First-principles data

Within PBEsol+DMFT, PtRuScZr (space group I-4m2) is found to have a highest long-lived on-site d-electron moment in the paramagnetic (PM) phase of 0.109 μB, a maximum instantaneous local moment of a d shell of 1.468 μB and a quasiparticle mass enhancement factor m*/mb of 1.060.
CuMnN (space group P4/nmm) (under 12 GPa) was studied in PBEsol+DMFT, where its highest long-lived on-site d-electron moment in the paramagnetic (PM) phase equals 3.394 μB and its maximum instantaneous local moment of a d shell equals 3.619 μB.
rhombohedral perovskite CoLaO3 was studied in PBEsol+DMFT (remark: doubtful: the run may have ended in a false, metastable or unconverged electronic or spin state), where its highest long-lived on-site d-electron moment in the paramagnetic (PM) phase equals 0.750 μB and its maximum instantaneous local moment of a d shell equals 1.260 μB.
Within PBEsol+DMFT, T′-CuLa2O4 ((110) plane strained biaxially by +3%) (remark: doubtful: the run may have ended in a false, metastable or unconverged electronic or spin state) is found to have a highest long-lived on-site d-electron moment in the paramagnetic (PM) phase of 0.103 μB, a maximum instantaneous local moment of a d shell of 0.678 μB and a quasiparticle mass enhancement factor m*/mb of 1.226.
NbSn2 (space group I4/mcm) was studied in PBEsol+DMFT, where its highest long-lived on-site d-electron moment in the paramagnetic (PM) phase equals 0.165 μB, its maximum instantaneous local moment of a d shell equals 1.748 μB and its quasiparticle mass enhancement factor m*/mb equals 1.101.
Within PBEsol+DMFT, HfNbO6W (space group P1) (keeping the WHfTiO6 lattice) is found to have a highest long-lived on-site d-electron moment in the paramagnetic (PM) phase of 0.323 μB, a maximum instantaneous local moment of a d shell of 1.450 μB and a quasiparticle mass enhancement factor m*/mb of 1.175.
Within PBEsol+DMFT, N2STi2 (space group I4/mmm) (keeping the Hf2N2S lattice) is found to have a highest long-lived on-site d-electron moment in the paramagnetic (PM) phase of 0.000 μB and a maximum instantaneous local moment of a d shell of 1.344 μB.
NbPd3 (space group P63/mmc) was studied in PBEsol+DMFT, where its highest long-lived on-site d-electron moment in the paramagnetic (PM) phase equals 0.171 μB, its maximum instantaneous local moment of a d shell equals 1.774 μB and its quasiparticle mass enhancement factor m*/mb equals 1.142.
Within PBEsol+DMFT, Cu4Fe3Ga (space group P4/mmm) (keeping the Fe3Co4Ga lattice) is found to have a highest long-lived on-site d-electron moment in the paramagnetic (PM) phase of 2.256 μB and a maximum instantaneous local moment of a d shell of 2.564 μB.
FeGa5Hf (space group P4/mmm) (uniaxial [100] strain of -1.2%) was studied in PBEsol+DMFT, where its highest long-lived on-site d-electron moment in the paramagnetic (PM) phase equals 0.228 μB, its maximum instantaneous local moment of a d shell equals 1.693 μB and its quasiparticle mass enhancement factor m*/mb equals 1.211.
Within PBEsol+DMFT, F6FeInPb (space group P3m1) is found to have a highest long-lived on-site d-electron moment in the paramagnetic (PM) phase of 4.831 μB and a maximum instantaneous local moment of a d shell of 4.847 μB.
Within PBEsol+DMFT, Ga2Ru (space group P4/mmm) is found to have a highest long-lived on-site d-electron moment in the paramagnetic (PM) phase of 0.046 μB, a maximum instantaneous local moment of a d shell of 1.432 μB and a quasiparticle mass enhancement factor m*/mb of 1.095.